Calculated properties

Heusler LuAu2In, Mg_In center, 1 out of 8 by AM05 (remark: doubtful: it includes the strain energy of another functional's geometry) => substitution energy -0.45 eV
ThGe2 (Cmcm) by r2SCAN => volume 23.6 Å³ per atom
BaSrMgTeO6 (F-43m), neutral Te vacancy, 40-atom cell by SCAN => net spin moment of the cell 6 μB, largest spin moment on one atom 0.717 μB
GaAl2As3 (100) surface (I-4m2), d_slab = 6.1 Å by HSE06@PBE => computed band gap 0.96 eV
Rh2Sn (010) surface (Pnma), d_slab = 4.2 Å by PBEsol => surface energy 1.73 J/m²
PbSiGe2 (P-4m2) by MS2 => density of states within about 0.4 eV of the Fermi level 0.090 states/eV per atom, energy of mixing from SiGe and PbGe in the F-43m structure 86.75 meV/atom
ZrSiO4 (110) surface (F-43m), d_slab = 8.8 Å by HSE06@PBE => computed smallest direct gap 2.877 eV
spinel CdCr2S4 (Fd-3m), neutral Cr-on-Cd antisite, 28-atom cell, from the pure elements by PBE => formation energy 0.79 eV
PdNi5 (P2/m) by PBEsol => lattice constant a 4.326 Å, lattice constant b 2.539 Å, lattice constant c 6.107 Å, density 9.898 g/cm³, mean distance to the nearest neighbour 2.452 Å, β of the conventional cell 90.68 °
Ni2GeSi (110) surface (Pmm2), d_slab = 9.0 Å by PBE (remark: doubtful: it includes the strain energy of another functional's geometry) => surface energy 0.79 J/m²
Ge2AsP (Cm) by revPBE+D3(BJ) => hole mass (harmonic mean over directions) 0.331 m_e
CdTeMoO6 (P-421m), 2D sheet, 1L by PBE => electron affinity 4.79 eV